the aqueous conversion of [Y(C2H3O2)2(H2O)5]⁺ (tricapped trigonal prismatic, singlet, ligand bound by 4 carboxyl O) to [Y(C2H3O2)2(H2O)4]⁺ (dodecahedral, singlet, ligand bound by 4 carboxyl O), balanced by liquid water; ligand, in any protonation state: acetate
functional: LC-ωPBE-D3(BJ)/SMD//B3LYP-D4 with no outer waters
remark: not checked against measurements
standard Gibbs energy change (ΔG°, 25 °C): -7.7 kJ/mol

initially bare Ir(100), after adsorbing 6.8 Br per nm², removal of one surface atom as Ir(g), 1.18 nm² cell
functional: RPBE//r2SCAN+rVV10
remark: not checked against measurements; an upper bound
removal energy at the easiest site found, with any ligands taken from the surface: 6.76 eV

hexagonal GaN, N–Fe defect pair (N_i–Fe_Ga), charge 0, spin 2, about Cs symmetry, nucleus: N with 3 Ga at 1.92 to 1.95 Å and 1 Fe at 1.99 Å, 1.99 Å from the atom with the most spin, mean of 2 alike
functional: DFT-HSE06
local p-channel spin population (PAW-sphere projection): 0.067 electrons

gas-phase dissociative electron attachment e⁻ + MoCl(PMe3) → Mo(PMe3)⁻ (as loosely held pieces) + Cl
functional: B2GP-PLYP-D3(BJ)//ωB97X-D3(BJ)
remark: not checked against measurements
thermodynamic threshold (T = 0 K): 4.85 eV

V-doped ZnO (P63mc, 2.78% of Zn sites substituted, 1.2×10²¹ cm⁻³), regularly spaced neutral dopants, constrained to the pristine r2SCAN cell, no SO coupling
functional: DFT-r2SCAN
remark: not checked against measurements
spin magnetic moment per dopant atom: 2.03 μB
on-site magnetic moment of vanadium: 1.84 μB
magnetic moment on the atoms neighboring V: 0.02 μB

gaseous Hf(N(CH3)2)4, 10 Pa in a N2 background of 100 Pa
functional: unimolecular rate theory on PBE0-D3(BJ)
remark: the same calculation in ωB97M-V missed its lab check on main-group rates
log10 of the total rate of unimolecular breakdown in one step, in s⁻¹, at 400 °C: -0.5

VN in P-6m2, hexagonal, Be interstitial defect (Be_i)
functional: RPBE on r2SCAN geometries
remark: not checked against measurements; a structure wasn't relaxed in its final electronic state
dissolution energy of Be, referenced to bulk Be: 1.92 eV

(11-25) twin interface of WC (WC structure)
functional: PBEsol + SOC + Landauer transport
remark: the same calculation in r2SCAN missed its lab check on pure metals' clean boundaries
specific resistance (resistance × area): 7.39 fΩ m²
average electron reflection coefficient: 64.9 %
Landauer conductance per unit area: 0.08784 ×10¹⁵ S/m²

amorphous indium gallium zinc oxide with an atomic ratio of In:Ga:Zn = 2:3:1, Ga atom (neighbours O at 1.84, 1.85 and 1.85 Å; H at 1.61 Å; nearest metal Ga at 3.08 Å; 1.61 Å from the defect) at an O vacancy holding two H (charge 0; as two H on metals; the missing O was bonded to 1 In and 2 Ga; nearest metals Ga at 1.8 Å, In at 2.2 Å, Ga at 2.4 Å, Ga at 3.4 Å and Ga at 3.8 Å)
functional: HSE06 ΔSCF on r2SCAN geometries
remark: not checked against measurements; a learned potential made the glass
Ga 2p core-level binding energy shift relative to the Ga average in the defect-free film: -0.22 eV

rock-salt PbS, Al interstitial defect (Al_i)
functional: r2SCAN+rVV10 with HSE06 band edges
remark: a further charge may be stable; a lower state may be missing; this method missed its lab check
maximum stable charge state, q_max: 3 e
lowest stable net charge: 0.00 e

C in Fd-3m, O on C's site next to a vacancy of C, net spin 3 μB at charge -1 and 2 μB at charge -2
functional: DFT-HSE06
remark: the spin is unsure; a lower electronic state was found; such energies were too low in their lab check
Eem^vert (e⁻ capture, initial q = -1): 0.15 eV
vertical optical transition energy for electron ionization at q = -2: 0.68 eV
photon energy of vertical emission on hole capture at charge -2, if radiative: 4.62 eV
vertical optical transition energy for hole ionization at q = -1: 5.14 eV

hydroxylated m-HfO2(-111) with 2.3 terminal and 2.3 bridging OH per nm², reaction O-H* + SiH2Me2 → O-SiHMe2* + H2 (first ligand exchange), simulation cell of area 1.31 nm²
functional: r2SCAN+rVV10
remark: other bonds change too
new Si-O bond length in the product: 1.66 Å

the reaction Ni(CH2CHCH2)2* → Ni(CH2CHCH2)(CH2CHCH)* + H* on Al/Ni-terminated NiAl(110) precovered with 22.4 Ni per nm², 0.94 nm² cell
functional: RPBE//rev-vdW-DF2
remark: the surface itself rearranges; it binds differently on the clean surface
transition-state energy relative to that on the clean surface, both referenced to the gas phase: -2.17 eV

gaseous BiI, name: bismuth monoiodide
functional: binary-encounter-Bethe (BEB) theory on G0W0 levels//ωB97X-D3(BJ)
remark: not checked against measurements
electron ionization (EI) cross-section peak energy: 48 eV

amorphous indium gallium zinc oxide with an atomic ratio of In:Ga:Zn = 1:4:1, In atom (bonded to 5 O at 2.08 to 2.20 Å), defect-free quenched configuration #3
functional: LAK on r2SCAN geometries
remark: such values missed their lab check, which had only other elements; a learned potential made the glass
¹¹⁵In NMR quadrupolar coupling parameter C_Q: 234 MHz

gas-phase abstraction W((CH3)3CN)2(N(CH3)2)2 + CH3 → W(CH3C(CH2)(CH3)N)((CH3)3CN)(N(CH3)2)2 + CH4
functional: PBE0-D3(BJ)//ωB97X-D3(BJ)
remark: the same calculation in ωB97M-V missed its lab check on activation energies
Δ‡H at 298 K (doublet PES, referenced to separated reactants): 34.4 kJ/mol

HfO2/SiO2/strained-Si0.75Ge0.25(001) stack (Si in-plane lattice parameter), O atom (bonded to 2 Si at 1.61 to 1.64 Å with an angle of 132°; 4.2 Å from the defect's centre; 0.8 Å into the amorphous SiO2 from the Si0.75Ge0.25/SiO2 interface at the channel's upper face) at a Si vacancy with added 2 H (charge -1; spin moment 1 μB; 2.5 Å into the Si0.75Ge0.25 from the Si0.75Ge0.25/SiO2 interface at the channel's upper face) in a stack
functional: HSE06 ΔSCF
remark: atoms' shifts narrowly missed their lab check; one small model of the interface; the alloy is an ordered stand-in; the mean of any spin-split line
O 1s BE shift vs. the same atom without the defect: -0.13 eV

Si0.5Ge0.5(100)-(2×1), with one Cl on each dimer atom, etch step (*Ge)2(*GeCl)SiCl + Cl(g) → (*Ge)(*GeCl)SiCl2 + *Ge• (Cl• breaking the Si-Ge back bond, from the Si side), at a site where one Si atom starts bonded to Cl at 2.04, Ge at 2.38, Ge at 2.39, Ge at 2.46 Å, 1.22 nm² cell
functional: rev-vdW-DF2//r2SCAN+rVV10
remark: r2SCAN+rVV10 missed its lab check on barriers; a structure isn't fully relaxed; its electronic state is in doubt; one random arrangement of the alloy; semilocal DFT tends to lower or remove radicals' barriers; the saddle may be that of another motion
activation barrier in the reverse direction: 1.45 eV

first TS of acid hydrolysis of the In–Sb bond of InCl2(H2O)–SbH2 (InSb cluster model) with H3O⁺ in aqueous solution, 3 further explicit waters, etchant at 1 mol/L, hydrolysis; at this point: 2 H transfers
functional: B3LYP-D4/C-PCM
modulus of the imaginary frequency ωi: 696 cm-1

amorphous In-Zn oxide (In:Zn = 5:1), H atom (of a hydroxyl; nearest O at 0.984 and 1.82 Å; its O has In at 2.19 Å (which has 5 O), In at 2.22 Å (6 O), In at 2.44 Å (6 O)) at interstitial H (charge -1; as a hydroxyl; nearest metals In at 2.5 Å, In at 2.6 Å, In at 2.6 Å, In at 2.8 Å and In at 2.9 Å)
functional: LAK on r2SCAN geometries
remark: such values missed their lab check, which had only other elements; a learned potential made the glass; it may ionize in a larger cell; metals trap two of the electrons, and in HSE06 such forms are almost never as stable as charge +1
²H quadrupole coupling C_Q (eQV_zz/h): 0.238 MHz
EFG asymmetry parameter η: 0.08

near-interface V_Si in a SiO2/Si0.75Ge0.25(110) stack (Si0.75Ge0.25 strained to Si), interface 2, 8.5 Å into the Si0.75Ge0.25 layer, first shell 1 Ge + 3 Si, EF at the VBM (Si0.75Ge0.25), μ_Si from elemental Si
functional: DFT-HSE06
remark: one site in one model; not checked against measurements
E_f (q = -1): 4.14 eV

F-covered Ag(100) at a coverage of 24.1 F atoms/nm², starting from the clean surface, reaction HF(g) → F(surface) + 1/2 H2(g), cell area 1.33 nm²
functional: r2SCAN+rVV10
remark: this method missed its lab check; a rebuilt layer, which a real surface needn't reach
mean differential reaction energy over the range from zero to this coverage: 0.17 eV

Ru in P63/mmc, hexagonal, pair of hydrogen and oxygen interstitials, pair at 2.44 Å in a cell of 96 lattice sites, bridged by 2 host atoms, 6 Ru in the first shell of H, 4 in that of O
functional: PBEsol on rescaled r2SCAN geometries
remark: not checked against measurements
pair binding energy (positive when binding is favorable): -0.112 eV

rutile TiO2 with 1 B for Ti and 1 Ta for Ti in 16 formula units, lowest arrangement found, stress-free, space group P1, the ideal rutile cell's axes a ≤ b, single domain at 0 K and fixed strain
functional: r2SCAN+rVV10 with PBEsol's Born charges and ε∞
remark: this method missed its lab check; the rutile cell can't hold a distortion that may lower it; the cell is polar, so this may be a frozen ferroelectric's response; undoped rutile TiO2 comes out much too soft
average static dielectric constant: 146
total (electronic + ionic) dielectric constant along a: 132
static relative permittivity along the b axis: 134
static k value in the c direction: 174

Sb substituting for Cu at the Σ9 (221)[1-10] symmetric tilt grain boundary in fcc Cu, one Sb atom per 0.39 nm² of boundary, pulled along its normal at 0 K with the lateral lattice held, 80-site bicrystal 5.1 Å across at its narrowest with boundaries 12 Å apart, strain counted from the clean bicrystal's length, tension positive
functional: DFT-PBEsol
normal stress at 0% strain: -4.4 GPa
normal stress at 3% strain: 2.1 GPa
normal stress at 6% strain: 6.8 GPa
normal stress at 9% strain: 10.2 GPa
normal stress at 12% strain: 12.8 GPa
normal stress at 15% strain: 14.6 GPa

SiO2, primary knock-on silicon atom, α-quartz structure, PKA coordinated by 4 O, 180-atom supercell, T = 0 K, recoil direction ~3° from [11-20] and 56° from the direction to a bonded neighbor, impact parameter 0.3 Å to the Si atom 4.9 Å ahead, single trajectory at a PKA energy of 35.7 eV
functional: RPBE on r2SCAN geometries
remark: not checked against measurements
highest potential energy of any trajectory frame, referenced to the ideal crystal: 26.35 eV

freestanding (010)-oriented monoclinic Hf0.5Zr0.5O2 (P21/c) thin film with a thickness of 6 cation layers, alternating Hf and Zr planes, 2 O per surface per 27 Å² cell replaced by 2 F each
functional: one-shot HSE06 on r2SCAN+rVV10 orbitals and geometries
remark: not checked against measurements; the k-mesh can miss a band edge
IE (higher-E_vac face): 9.85 eV
ionisation energy on the lower-vacuum-level side: 9.02 eV
electron affinity of the surface with the higher vacuum level: 4.23 eV
EA (lower-vacuum-level face): 3.40 eV

amorphous In-Zn-O with In:Zn = 2:1, Zn atom (bonded to 5 O at 2.00 to 2.11 Å), defect-free quenched configuration #6
functional: r2SCAN with semicore states
remark: such values missed their lab check; a learned potential made the glass
⁶⁷Zn quadrupole coupling constant (C_Q): 11.7 MHz

alpha-Al2O3 in R-3c, rhombohedral, Se-for-O substitution (Se_O), charge +1, spin 1/2, about C2 symmetry, nucleus: O with 4 Al at 1.83 to 2.11 Å, 2.77 Å from the atom with the most spin, mean of 2 alike
functional: PBEsol on HSE06 geometries
remark: this charge is never the stable one
¹⁷O A_iso: -4.95 MHz
uniaxial hyperfine constant b of the oxygen-17 nucleus (A∥ = a + 2b): -2.92 MHz
¹⁷O CQ: 2.28 MHz
net spin within the atom's Voronoi cell: 0.017 electrons

In0.5Ga0.5As(110) slab, initially bare, with Cl surface coverage of 8.2 atoms per square nanometre, cell area 1.46 nm²
functional: rev-vdW-DF2//r2SCAN+rVV10
remark: a rebuilt layer, which a real surface needn't reach; r2SCAN+rVV10 missed its lab check on level shifts; the alloy is an ordered stand-in
change in vacuum level on surface modification, aligned to the potential in the slab interior: 1.20 eV

the reaction Ti(C6H6)2(g) + 3 AlH3(N(CH3)3)(g) → Al3Ti(s) + C6H6(g) + 3 N(CH3)3(g) + CH3CH2CH3(g) + 5/4 C2H4(g) + 1/2 CH4(g)
functional: RPBE//rev-vdW-DF2
remark: this method missed its lab check, putting depositions too far uphill
reaction energy (electronic): -4.99 eV
reaction Gibbs energy at 200 °C with all gaseous species at partial pressures of 1 bar: -6.24 eV
reaction Gibbs energy at 300 °C with all gaseous species at partial pressures of 1 bar: -6.62 eV
reaction Gibbs energy at 400 °C with all gaseous species at partial pressures of 1 bar: -6.99 eV

amorphous In-Zn oxide (In:Zn = 1:2), O atom (bonded to 4 Zn; 2.85 Å from the defect) at two interstitial H from a split H2 (charge 0; as one H on metal and a hydroxyl; the metals nearest to either H are Zn at 1.6 Å, Zn at 2.4 Å, Zn at 2.4 Å, Zn at 2.5 Å and In at 2.6 Å)
functional: DFT-r2SCAN
remark: such values missed their lab check; a learned potential made the glass
¹⁷O quadrupolar coupling constant C_Q: -2.63 MHz
EFG asymmetry parameter η: 0.64